TiSiC2 (R3m), +0.5% axial strain in the [0001] direction / PBEsol on HSE06 bands + SOC / isotropically averaged hole mobility (T = 300 K) 45.37 cm²/Vs / μ_h along the stress axis at room temperature 67.08 cm²/Vs / μ_p (⊥ stress, avg., 300 K) 34.51 cm²/Vs
AlB3P4 (Cm), -0.8% isotropic strain within the (010) plane / PBEsol on HSE06 bands + SOC (remark: doubtful) / isotropically averaged hole mobility (T = 300 K) 805.4 cm²/Vs / average hole mobility in the strained plane at room temperature 388.8 cm²/Vs / 300 K hole mobility in the direction normal to the strained plane 1639 cm²/Vs
InGaAl2P4 (P-42m) / PBEsol on HSE06 bands + SOC / isotropically averaged hole mobility (T = 300 K) 136.0 cm²/Vs / hole mobility perpendicular to the c axis at room temperature 142.0 cm²/Vs / c-axis μ_p at room temperature 124.2 cm²/Vs
ZnBeTe2 (P-4m2), -0.75% axial strain in the [001] direction / PBEsol on HSE06 bands + SOC / isotropically averaged hole mobility (T = 300 K) 213.1 cm²/Vs / μ_h along the stress axis at room temperature 187.2 cm²/Vs / μ_p (⊥ stress, avg., 300 K) 226.0 cm²/Vs
TiSi3C4 (P3m1), +2.4% axial strain in the [1-100] direction / PBEsol on HSE06 bands + SOC / isotropically averaged hole mobility (T = 300 K) 175.6 cm²/Vs / μ_h along the stress axis at room temperature 81.51 cm²/Vs / μ_p (⊥ stress, avg., 300 K) 222.6 cm²/Vs
magnesium tin nitride (I-42d) / PBEsol on HSE06 bands + SOC (remark: doubtful) / isotropically averaged hole mobility (T = 300 K) 28.07 cm²/Vs / hole mobility perpendicular to the c axis at room temperature 27.87 cm²/Vs / c-axis μ_p at room temperature 28.46 cm²/Vs / μ_h along the stress axis at room temperature 27.87 cm²/Vs / μ_p (⊥ stress, avg., 300 K) 28.16 cm²/Vs
Al3GaN4 (P-43m), +0.75% isotropic strain within the (111) plane / PBEsol on HSE06 bands + SOC (remark: doubtful) / isotropically averaged hole mobility (T = 300 K) 39.42 cm²/Vs / 300 K hole mobility in the direction normal to the strained plane 82.53 cm²/Vs
half-Heusler TiIrSb (F-43m) / PBEsol on HSE06 bands + SOC / isotropically averaged hole mobility (T = 300 K) 86.32 cm²/Vs
YScIn2N4 (P4mm), -3% uniaxial strain along [001] / PBEsol on HSE06 bands + SOC / isotropically averaged hole mobility (T = 300 K) 50.88 cm²/Vs / μ_p (⊥ stress, avg., 300 K) 35.44 cm²/Vs
indium nitride, +5.4% shear deformation between [1-100] and [11-20] / PBEsol on HSE06 bands + SOC (remark: doubtful) / isotropically averaged hole mobility (T = 300 K) 143.4 cm²/Vs; vs experimental value: unstrained InN (wurtzite, P63mc): hole mobility 30 cm²/(V s) (300 K)
zinc blende beryllium sulfide (F-43m) / PBEsol on HSE06 bands + SOC / isotropically averaged hole mobility (T = 300 K) 154.0 cm²/Vs
tetragonal PbTiO3 (P4mm), +3% biaxial strain in the (110) plane / PBEsol on HSE06 bands + SOC / isotropically averaged hole mobility (T = 300 K) 49.02 cm²/Vs / average hole mobility in the strained plane at room temperature 42.38 cm²/Vs / 300 K hole mobility in the direction normal to the strained plane 62.32 cm²/Vs